Simulation summary

When Al2SnTe (I-42d, tetragonal) (at the lattice parameters of Al2SnSe) is calculated with PBEsol, the orientationally averaged effective hole mass (harmonic average) is 0.222 m0, the Voigt–Reuss–Hill shear modulus is 22.50 GPa, the Young's modulus (Voigt–Reuss–Hill average) is 61.35 GPa, the elastic tensor component C11 is 92.46 GPa and the elastic tensor component C12 is 67.47 GPa.
When sodium chloride (R3m, rhombohedral) is calculated with TASK (remark: doubtful), the orientationally averaged effective hole mass (harmonic average) is 3.096 m0.